Computed values

Compound & System & Theory & Result \\
\hline
low-cristobalite SiO$_{2}$(101) carrying 4.9 single silanol (≡Si–OH) sites per nm² & etch step (*O)3TiF + HF(g) → (*O)2TiF2···*OH (HF adding across the Ti-O back bond; Ti in place of the reacting Si atom), 1.63 nm² supercell & r2SCAN+rVV10 & Ti-F distance at the transition state (a bond that the reaction forms) 2.09 Å; O-H distance at the transition state (a bond that the reaction forms) 1.26 Å; fluorine–hydrogen separation in the transition state for the bond that breaks 1.10 Å; lower limit for the imaginary reaction-coordinate frequency of the activated complex 364 cm^-1 \\
β-phase Si$_{3}$N$_{4}$ (0001) surface functionalized with NH$_{2}$ at 6.0 groups/nm² and NH at 6.0 groups/nm² & etch step (*N)2(*NH)TiF + HF(g) → (*N)2TiF2···*NH2 (HF adding across the Ti-N back bond (to *NH); Ti in place of the reacting Si atom), 1.50 nm² supercell & r2SCAN+rVV10 & Ti-F distance at the transition state (a bond that the reaction forms) 3.24 Å; N-H distance at the transition state (a bond that the reaction forms) 2.03 Å; fluorine–hydrogen separation in the transition state for the bond that breaks 0.95 Å \\
bare anatase TiO$_{2}$(101) surface & etch step *TiF3 + HF(g) → *TiF3-F + H (on 1 O) (HF splitting its H-F bond; once the site has reacted with 3 HF), surface unit cell of 1.16 nm² & r2SCAN+rVV10 & r(Ti-F) at the TS, bond formed 2.87 Å; interatomic F-H distance in the activated complex (bond cleaved by the reaction) 0.97 Å; lower bound on the barrier's imaginary frequency along the reaction coordinate at the transition state 83 cm^-1 \\
SrTiO$_{3}$(001) (tetragonal phase, TiO$_{2}$ termination, no adsorbates) & etch step *TiF + HF(g) → *TiF-F + H (on 1 O) (HF splitting its H-F bond; once the site has reacted with 1 HF), surface unit cell of 1.21 nm² & r2SCAN+rVV10 & r(Ti-F) at the TS, bond formed 2.50 Å; interatomic F-H distance in the activated complex (bond cleaved by the reaction) 1.33 Å; lower bound on the barrier's imaginary frequency along the reaction coordinate at the transition state 120 cm^-1 \\
TiN(111), with a full layer of O in the places of the next N, and H on one O in three & etch step *Ti + *OH + HF(g) → *Ti-F + H2O(g) (HF turning OH into H2O), surface unit cell of 0.93 nm² & r2SCAN+rVV10 & r(Ti-F) at the TS, bond formed 1.96 Å; r(O-H) at the TS, bond formed 1.02 Å; interatomic F-H distance in the activated complex (bond cleaved by the reaction) 1.32 Å; O–Ti separation at the saddle point (shortest of 3 bonds broken in the reaction) 2.11 Å; length of the longest of 3 scissile O-Ti bonds in the transition-state geometry 3.31 Å; lower bound on the barrier's imaginary frequency along the reaction coordinate at the transition state 131 cm^-1 \\